{"formula": "monoclinic zirconium(IV) oxide", "sg": "P21/c", "case": "Ta at the Zr position neighboring Cl at the O position, charge +1, spin 1/2, on the O site with 3 Zr at a mean 2.09 Å, about C1 symmetry, nucleus: Zr with 7 O at 2.04 to 2.32 Å, 4.0 Å from the atom with the most spin", "xc": "PBEsol on HSE06 geometries", "remark": "not checked against measurements", "quadrupolar coupling constant of ⁹¹Zr [MHz]": -23.4}